Calculated properties

At the PW91 level, CoPt3GeSi3 (Pm) (remark: doubtful: it includes the strain energy of another functional's geometry) shows a formation energy of -0.56 eV per atom.

According to optB88-vdW, Ti3W3Al2C4 (P-3m1) (remark: doubtful: it includes the strain energy of another functional's geometry) has a formation energy of -0.58 eV per atom.

At the GGA-PBE level, LaB₃O₆ (C2) shows a formation energy of -2.73 eV per atom.

According to PET-OMat-S (machine-learned potential), Ag₂AuIn (Fm3̄m) has a formation energy of -0.06 eV per atom.

According to GGA-PBE, Co₂₁Ga₂B₆ (Fm3̄m) has a formation energy of -0.20 eV per atom.

At the AM05 level, SrCaBi (I4/mmm) (remark: doubtful: it includes the strain energy of another functional's geometry) shows a formation energy of -0.69 eV per atom.

At the r²SCAN level, HfTiWC (P6̄m2) shows a formation energy of -0.26 eV per atom.

At the MACE-MPA-0 (machine-learned potential) level, Ca₂TiSnO₆ (R3m) shows a formation energy of -2.74 eV per atom.

According to PET-OMAD-S (machine-learned potential), HgMgSnSe₂S₂ (C2) has a formation energy of -0.56 eV per atom.

At the PBE+U level, EuFe₂Al₁₀ (Cmcm) shows a formation energy of -0.29 eV per atom.

According to MACE-MPA-0 (machine-learned potential), ordered Na₀.₅Li₀.₅AlO₂ (C222₁) has a formation energy of -2.78 eV per atom.

According to GGA-PBEsol, zincblende SrO (F4̄3m) has a formation energy of -2.65 eV per atom. In the lab, SrO (NaCl type, Fm-3m) shows a formation enthalpy of -592 kJ/mol (298 K).